Simulation summary

Crystal; Symmetry; System; Method; Mean NN distance [Å]; Geometric slab thickness excluding atomic radii [Å]; Minimum interatomic distance [Å]
TaPO(010); P21/c; 11.4 Å film; DFT-PBE; 2.076; 9.868; 1.866
Sn2Sb2Te5(010); Cm; 9.3 Å film; DFT-PBEsol; 2.939; 6.964; 2.814